With DFT-r2SCAN, we obtain for the cerium europium oxide CeEu3O6 [R-3] a mean atoms-in-molecules (AIM) charge on Ce of 2.30 e, a mean atoms-in-molecules (AIM) charge on Eu of 1.93 e and a mean atoms-in-molecules (AIM) charge on O of -1.35 e. With DFT-r2SCAN, we obtain for the vanadium palladium nitride V2PdN [Pmmn] a C44 of 94.0 GPa, a C55 of 53.4 GPa and a C66 of 113 GPa. Calculations on the barium aluminum iridium oxide Ba2AlIr3O12 [R-3m] with DFT-r2SCAN yield a logarithmic derivative of the magnetic moment with respect to volume of 0.48 and an inverse volume compressibility of 111 GPa. Calculations on the silver platinum iodide Ag2PtI5 [Cm] with r2SCAN+rVV10 yield an Ag 4d PDOS per atom integrated over occupied states of 9.9, a barycentre of the filled part of the Ag 4d band referenced to the Fermi energy of -3.38 eV, a Pt 5d PDOS per atom integrated over occupied states of 8.7, a barycentre of the filled part of the Pt 5d band referenced to the Fermi energy of -3.33 eV, an I 5p PDOS per atom integrated over occupied states of 5.2 and a barycentre of the filled part of the I 5p band referenced to the Fermi energy of -2.72 eV. Calculations on Ba2MgIn4Sn3 [P-4m2] with DFT-r2SCAN yield a mean Bader atomic volume of barium of 31.2 Å^3, a mean Bader atomic volume of magnesium of 11.4 Å^3, a mean Bader atomic volume of indium of 33.5 Å^3 and a mean Bader atomic volume of tin of 34.6 Å^3. Calculations on the bismuth selenide Bi8Se9 [R-3m] with r2SCAN+rVV10 (remark: metallic, and in good metals electrons carry most of the heat) yield a bulk modulus divided by modulus of rigidity of 1.75, a speed of sound (longitudinal) of 2.80 km/s, a transverse sound velocity of 1.60 km/s, an average speed of sound of 1.77 km/s, a Debye temp. of 170 K and a κL,min of 0.35 W m⁻¹ K⁻¹. Calculations on the rubidium gold telluride RbAuTe [Pmma] with r2SCAN+rVV10 yield a VB1–VB2 splitting of 0.30 eV. Calculations on the palladium silver germanide Pd6Ag2Ge [P-62m] with DFT-r2SCAN yield an ε″ (interband, 0.5 eV) of 78, an ε″ (interband, 0.75 eV) of 41, an ε″ (interband, 1 eV) of 35, an ε″ (interband, 1.25 eV) of 36, an ε″ (interband, 1.5 eV) of 24 and an ε″ (interband, 2 eV) of 17.